Computed values

compound & system & functional & remark & result \\
\hline
TiO$_2$ glass & reaction Ti-O + CH3OH → Ti-OCH3 + H-O of one molecule with one Ti-O bond, at one 1.95 Å bond picked as typical, with the attacked Ti bonded to 6 O, and the leaving O to 3 Ti at angles of 107° and 135° to the bond & transition-state theory on r²SCAN+rVV10 & not checked against measurements; a learned potential made the glass; other bonds change too; the search is unsure in glasses with a metal; rough, as the saddle's unstable mode wasn't resolved; the attacked bond doesn't fully break; a higher saddle may lie on the way; no tunnelling or back reaction & log₁₀ k$_{eff}$ (effective rate per bond in s⁻¹, equilibrium with 1 bar gas, 400 °C) -26.5; log₁₀ k$_{eff}$ (effective rate per bond in s⁻¹, equilibrium with 1 bar gas, 900 °C) -14.2 \\
TeO$_2$ glass & reaction Te-O + NH3 → Te-NH2 + H-O of one molecule with one Te-O bond, at one 2.03 Å bond picked as typical, with the attacked Te bonded to 4 O, and the leaving O to 2 Te at an angle of 123° to the bond & transition-state theory on r²SCAN+rVV10 & not checked against measurements; a learned potential made the glass; other bonds change too; the attacked bond doesn't fully break; no tunnelling or back reaction & log₁₀ k$_{eff}$ (effective rate per bond in s⁻¹, equilibrium with 1 bar gas, 400 °C) -11.8; log₁₀ k$_{eff}$ (effective rate per bond in s⁻¹, equilibrium with 1 bar gas, 900 °C) -4.6 \\
amorphous In2O3 & reaction In-O + NH3 → In-NH2 + H-O of one molecule with one In-O bond, at one 2.21 Å bond picked for a low transition state, with the attacked In bonded to 5 O, and the leaving O to 4 In at angles of 86°, 94° and 146° to the bond & transition-state theory on r²SCAN+rVV10 & not checked against measurements; a learned potential made the glass; other bonds change too; the search is unsure in glasses with a metal; counted from a lower form of the glass; no tunnelling or back reaction & log₁₀ k$_{eff}$ (effective rate per bond in s⁻¹, equilibrium with 1 bar gas, 400 °C) -1.6; log₁₀ k$_{eff}$ (effective rate per bond in s⁻¹, equilibrium with 1 bar gas, 900 °C) 1.1 \\
amorphous InGaZnO4 & reaction Ga-O + CH3OH → Ga-OCH3 + H-O of one molecule with one Ga-O bond, at one 1.86 Å bond picked as typical, with the attacked Ga bonded to 5 O, and the leaving O to 2 Ga, 1 In and 1 Zn at angles of 91°, 100° and 158° to the bond & transition-state theory on r²SCAN+rVV10 & not checked against measurements; a learned potential made the glass; other bonds change too; may be several orders of magnitude too high; the search is unsure in glasses with a metal; the attacked bond doesn't fully break; includes a lasting rearrangement of the glass; no tunnelling or back reaction & log₁₀ k$_{eff}$ (effective rate per bond in s⁻¹, equilibrium with 1 bar gas, 25 °C) -42.1 \\
LaAlO$_3$ glass & reaction Al-O + H2 → Al-H + H-O of one molecule with one Al-O bond, at one 1.76 Å bond picked for a low transition state, with the attacked Al bonded to 4 O, and the leaving O to 1 Al and 3 La at angles of 84°, 123° and 131° to the bond & transition-state theory on r²SCAN+rVV10 & not checked against measurements; a learned potential made the glass; other bonds change too; may be several orders of magnitude too high; the search is unsure in glasses with a metal; the attacked bond doesn't fully break; a higher saddle may lie on the way; no tunnelling or back reaction & log₁₀ k$_{eff}$ (effective rate per bond in s⁻¹, equilibrium with 1 bar gas, 25 °C) -11.0 \\
amorphous Nb2O5 & reaction Nb-O + NH3 → Nb-NH2 + H-O of one molecule with one Nb-O bond, at one 2.05 Å bond picked as typical, with the attacked Nb bonded to 7 O, and the leaving O to 2 Nb at an angle of 110° to the bond & transition-state theory on r²SCAN+rVV10 & not checked against measurements; a learned potential made the glass; other bonds change too; the search is unsure in glasses with a metal; the attacked bond doesn't fully break; no tunnelling or back reaction & log₁₀ k$_{eff}$ (effective rate per bond in s⁻¹, equilibrium with 1 bar gas, 400 °C) -5.7; log₁₀ k$_{eff}$ (effective rate per bond in s⁻¹, equilibrium with 1 bar gas, 900 °C) -1.3 \\